Calculated properties

TaVO5 (P4/n) by r2SCAN+U => bulk modulus 53 GPa